Calculated properties

| formula | space group | case | functional | remark | result |
|---|---|---|---|---|---|
| gas-phase reaction Te(OtBu)2 → Te(OtBu) + OtBu | - | - | CCSD(T)//PBE0-D3(BJ) | not checked against measurements | bond dissociation enthalpy (BDE) at 298 K 250.6 kJ mol⁻¹ |
| gaseous n-C3F7I⁻ | - | doublet, anion of: heptafluoro-1-iodopropane | ωB97X-D3(BJ) | - | shortest C–F bond length 1.338 Å; longest C–F bond distance 1.357 Å; shortest C–C bond length 1.524 Å; largest bonded C–C distance 1.558 Å; R_C–I 2.818 Å |
| tetragonal Ta₂Si | I4/mcm, no. 140 | randomly placed Si atoms on Ta sites, 9% of Ta sites, equivalent to 6.2 per 100 total lattice sites | r2SCAN on PBEsol geometries | - | density of states at the Fermi level 0.50 states/(eV atom) |
| amorphous ternary oxide containing indium and zinc in a mole ratio of 1 to 5 | - | O atom (bonded to 1 In and 3 Zn at 1.97 to 2.16 Å), pristine, quenched model 1 | LAK on r2SCAN geometries | such values missed their lab check; a learned potential made the glass | ¹⁷O quadrupole coupling C_Q (eQV_zz/h) -2.52 MHz |
| CoCp adsorbed on Co/Si-terminated CoSi2(110) | - | - | RPBE//rev-vdW-DF2 | the same calculation in rev-vdW-DF2 missed its lab check | E_form (ref. Co(s), CH₄(g), H₂(g)) 5.79 eV |
| wz-AlN alloyed with P at an anion fraction of 2.08% | - | relaxed lattice, Al₄₈PN₄₇ simulation cell | r2SCAN+rVV10 | not checked against measurements | cell parameter a 3.119 Å; c 4.999 Å |
| bilayer of a-Al₂O₃ on top of a-InGa₃Zn₂O₈ | - | added Hf atom (bonded to 6 O at 1.97 to 2.82 Å; 1.7 Å into the amorphous InGa3Zn2O8 from the interface) at Hf on Ga's site with added H (charge +2; 2.5 Å into the amorphous InGa3Zn2O8 from the interface) in a stack | HSE06 ΔSCF | atoms' shifts narrowly missed their lab check; one small model of the interface; includes a wider rearrangement of the stack | ΔE_B(Hf 4f) relative to HfF₄(g) (solid from E_VBM of a-InGa₃Zn₂O₈, gas from E_vac) -10.90 eV |
| amorphous In-Ga oxide (In:Ga = 2:1) | - | In atom (neighbours O at 2.10, 2.10, 2.12, 2.15, 2.27 and 2.56 Å; nearest metal Ga at 3.29 Å), defect-free, quenched sample 2 | r2SCAN ΔSCF | not checked against measurements; a learned potential made the glass | In 3d binding energy relative to the average for indium in the defect-free film -0.10 eV |
| bare TiN(100) slab | - | reaction Mo(NtBu)2(NMe2)2 → C12H29MoN4* + H* (by C-H scission, with the H going to the surface's N; Mo(NtBu)2(NMe2)2 = bis(tert-butylimido)bis(dimethylamido)molybdenum), 1.78 nm² periodic slab model | rev-vdW-DF2//r2SCAN+rVV10 | not checked against measurements; other bonds change too; the product is barely a minimum | ΔE_rxn (separated reactants → adsorbed products) -1.67 eV |
| an O vacancy in amorphous In-Ga-Zn oxide (In:Ga:Zn = 5:1:3) | - | mean over samples | r2SCAN | a learned potential made the glass; not checked against measurements; the RPA puts such levels lower in energy; some of its traps are shallow in r2SCAN, and may ionise in a larger cell | defect level +2/0 below E_C (positive = below the CBM), with each charge state at its minimum-energy site -0.67 eV |
| rearranged form of bare C54-TiSi2(001), after adsorbing 5.1 H per nm² | - | removal of one surface atom as Ti(g), in-plane supercell area: 1.57 nm2 | r2SCAN+rVV10 | not checked against measurements; an upper bound | E_rem, lowest value among the sites found, any ligands sourced from the surface 6.50 eV |
| gaseous Al(SiH3)Cl | - | name: chloro(silyl)aluminium | ωB97M-V//ωB97X-D3(BJ) | - | portion of the geometry-optimised anion's extra-electron orbital falling outside the shells occupied in the free atoms 6 %; root-mean-square (RMS) radius of the orbital occupied by the extra electron in the geometry-optimized anion 2.3 Å |
| amorphous SiO₂ with 4.1 OH/nm² | - | pyrrole adsorbed, 1.45 nm² periodic slab model | transition-state theory on HSE06-D3(BJ)//r2SCAN+rVV10 | not checked against measurements; one patch of a glass that a learned potential made; the reference surface relaxed to a lower form; the slab has a lower form | Arrhenius activation energy for molecular desorption (250 °C) 0.85 eV; lg(k_des/s⁻¹), molecular desorption, T = 150 °C 6.1; lg(k_des/s⁻¹), molecular desorption, T = 250 °C 8.0; lg(k_des/s⁻¹), molecular desorption, T = 350 °C 9.3; lg(k_des/s⁻¹), molecular desorption, T = 450 °C 10.2 |
| antiparallel SnS₂ homobilayer switching from AbC AcB to AbC BaC stacking by interlayer sliding | - | with +2% biaxial strain applied, stacking notation starts at the bottom, capitals mark anions | LDA | the same calculation in r2SCAN+rVV10 missed its lab check | width of a shear stacking boundary according to the Frenkel-Kontorova model 2.86 nm |
| corundum (Al₂O₃) | - | Nb incorporated on the Al sublattice, defect density 1e20 cm-3, -1 charge state, 3 unpaired spins, electron-phonon scattering not included | HSE06 (partly with r2SCAN force constants) + T-matrix and Boltzmann transport | the same calculation in r2SCAN missed its lab check on dopants that give free carriers; leaves out scattering by the defect's spin or reorientation | average defect scattering rate of 2 THz phonons from mass contrast alone 0.55 ns⁻¹; average defect scattering rate of 3 THz phonons from mass contrast alone 4.2 ns⁻¹; average defect scattering rate of 4 THz phonons from mass contrast alone 27 ns⁻¹; average defect scattering rate of 6 THz phonons from mass contrast alone 200 ns⁻¹; average defect scattering rate of 8 THz phonons from mass contrast alone 81 ns⁻¹; average defect scattering rate of 12 THz phonons from mass contrast alone 40 ns⁻¹ |
| amorphous ternary oxide containing indium and gallium in a mole ratio of 1 to 1 | - | O vacancy (charge +1; the missing O was bonded to 3 Ga; nearest metals Ga at 2.0 Å, Ga at 2.0 Å, Ga at 2.4 Å, In at 3.4 Å and Ga at 3.7 Å) | LAK on r2SCAN geometries | not checked against measurements; a learned potential made the glass; it may ionize in a larger cell; this form is never the stable one in HSE06 | square root of the second central moment of the full EPR spectrum due to In, Ga and H hyperfine interactions 148.5 mT; second-moment width √M_2 of the full In, Ga and H ESR hyperfine envelope omitting the nucleus with the largest share of M_2 32.1 mT; spin-density participation ratio normalised to a cell of about 180 atoms 0.023 |
| 2nd TS for Si-O cleavage with H₂PO₄⁻(aq) as the etching species and the Si(OH)₂F-OSiH₃ cluster standing in for SiO₂ | - | 3 further explicit waters, etchant at 1 mol/L, associative path; at this point: H transfer | ωB97M-V/SMD//B3LYP-D4 | - | Si(central)–O(leaving) Wiberg index 0.40; IAO partial charge of the central Si 1.92 e; IAO atomic charge on the departing O atom -0.91 e |
| Σ3 (557̄)/(1̄1̄3) [11̄0] asymmetric tilt grain boundary in copper, fcc phase | - | - | r2SCAN | - | nearest-neighbor Cu-Cu distance (shortest) 2.39 Å |
| amorphous mixed oxide of indium, gallium and zinc in the atomic proportions 1:3:2 | - | Ga atom (neighbours O at 1.82, 1.86, 1.89 and 2.00 Å; nearest metal Ga at 2.84 Å; 1.82 Å from the defect) at an O vacancy (charge +1; the missing O was bonded to 2 Ga and 1 Zn; nearest metals Ga at 1.7 Å, Ga at 1.8 Å, Zn at 2.0 Å, Ga at 2.7 Å and Zn at 3.4 Å) | LAK on r2SCAN geometries | a learned potential made the glass; this form is never the stable one in HSE06 | s-orbital spin population in the atom's PAW sphere 0.002 electrons; p contribution to the atom's net spin in its projector augmented-wave (PAW) sphere 0.008 electrons; d component of the site-projected spin magnetisation (PAW sphere) 0.007 electrons |
| wurtzite AlN with Y on 16.7% of the cation sites | - | (0001) film at -1% biaxial strain, one quasi-random Al40Y8N48 cell, single domain | PBEsol | the same calculation in r2SCAN+rVV10 missed its lab check | effective d33 of a film clamped by its substrate, along the film normal 5.90 pm/V |
| rock-salt TiC | - | F interstitial, in the lowest-energy configuration along its migration path | PBEsol | a rival form or path lies close; not checked against measurements | lowest principal value of the force dipole tensor (positive when it dilates the crystal) 11.3 eV; P_2, elastic dipole tensor eigenvalue with P_1 ≤ P_2 ≤ P_3 (positive for expansion) 11.3 eV; largest eigenvalue of the defect force-dipole tensor (positive when the defect expands the lattice) 29.0 eV |
| amorphous ternary oxide containing gallium and zinc in a mole ratio of 5 to 1 | - | Ga atom (bonded to 5 O; 3.46 Å from the defect) at an O vacancy holding two H (charge 0; as two H on metals; the missing O was bonded to 2 Ga and 2 Zn; nearest metals Zn at 1.8 Å, Ga at 2.0 Å, Ga at 2.1 Å, Zn at 2.3 Å and Ga at 3.3 Å) | HSE06 on r2SCAN geometries | such values missed their lab check; a learned potential made the glass | quadrupole interaction constant C_Q of the ⁷¹Ga nucleus -31.7 MHz |
| H-terminated Si(111) (one H per surface Si) after addition of 0.9 HF per nm² | - | recoil ejection of SiF from the surface, single trajectory, recoil energy 9.024 eV, whole SiF group kicked along the outward surface normal, 3 Si–Si bonds to the surface, group's Si atom 1.63 Å below the topmost atom, 1.15 nm² cell, 0 K | r2SCAN molecular dynamics | - | max. displacement in the slab as the SiF group gets clear 0.57 Å |
| cubic Mo | Im3̄m, no. 229 | migration of the N interstitial, path: the lowest for long-range travel | PBEsol | this method missed its lab check | activation volume for migration (positive when the barrier increases with pressure) 1.5 Å³; rate of change of the diffusion barrier with equibiaxial tensile strain in the (110) plane, lowest value over orientations -51 meV/%; rate of change of the diffusion barrier with equibiaxial tensile strain in the (110) plane, highest value over orientations 17 meV/%; (∂E_m/∂ε)_min over orientations, uniaxial stress along [100], tension positive -42 meV/%; maximum strain derivative of the migration barrier over orientations, uniaxial stress along [100] (tensile strain positive) 47 meV/% |
| monoclinic HfO2 | P21/c | Na on Hf's site, net spin 1 μB at charge -2 and 0 μB at charge -3 | HSE06 | one charge is never the lowest (negative U); the host also self-traps holes; from an extrapolated curve; such barriers missed their lab check, and real ones can be far lower | classical barrier for hole capture at charge state -3 (configuration-coordinate diagram) 0.00 eV; Marcus-theory energy barrier to hole capture, initial charge -3 0.00 eV |
| HexSH adsorbed on bare monoclinic WO3(001) | - | coverage 0.92 per nm², intact | r2SCAN+rVV10 | - | net atoms-in-molecules (Bader) charge on the adsorbate 0.18 e; shift in the local vacuum level above the surface upon adsorption -0.88 eV |
| 5-layer stack of WSe2 in AbA CaC BcB AbA BaB stacking | - | anion positions in capital letters, lowest atomic plane first | rev-vdW-DF2 | not checked against measurements | calculated band gap E_g 1.01 eV |
| wurtzite AlN with 16.7% Ca and 16.7% Zr on the cation sublattice | - | (0001) film, ε_xx = ε_yy = -3%, single SQS cell (Al₃₂Ca₈Zr₈N₄₈) | HSE06 on r2SCAN+rVV10 geometries | this method missed its lab check | calculated band gap E_g (counting any defect levels) 2.71 eV |
| gas-phase dissociation WCpH2 → WH2 + Cp | - | - | r2SCAN-D4//ωB97X-D3(BJ) | not checked against measurements; a ground state's spin is unsure | BDE at 0 K 4.02 eV |
| amorphous mixed oxide of indium, gallium and zinc in the atomic proportions 3:1:1 | - | In atom (with a share of the trapped electrons; neighbours O at 2.15, 2.21, 2.27 and 2.28 Å; nearest metal In at 2.80 Å; 1.74 Å from the defect) at an O vacancy (charge 0; the missing O was bonded to 3 In; nearest metals In at 1.7 Å, In at 2.0 Å, In at 2.6 Å, Zn at 3.3 Å and In at 3.6 Å) | LAK on r2SCAN geometries | such values missed their lab check, which had only other elements; a learned potential made the glass | ¹¹⁵In nuclear quadrupole coupling constant (C_Q) -195 MHz; electric field gradient asymmetry parameter 0.42 |
| the reaction CHNH* → CNH* + H* on Al-terminated γ-TiAl(110) | - | - | r2SCAN+rVV10//rev-vdW-DF2 | the same calculation in rev-vdW-DF2 missed its lab check; the slab's lower magnetic state isn't used | intrinsic activation energy of the surface step, from the adsorbed reactant 0.28 eV |
| clean W(110) surface | - | reaction Mo(CO)6 → Mo(CO)5* + CO* at a full inhibitor layer of acetic acid (bound by AcOH → C2H3O2* + ½ H2; 7.4 per nm²), 1.48 nm² surface unit cell, gas-phase pressure of 10 Pa | transition-state theory on rev-vdW-DF2//r2SCAN+rVV10 | not checked against measurements; a structure isn't fully relaxed; from a constrained structure, not a true saddle; the inhibitors move aside, over an unknown barrier; with estimated vibrations | decadic logarithm of the rate coefficient in s⁻¹ for reaction out of the adsorbed state at 250 °C -50.0 |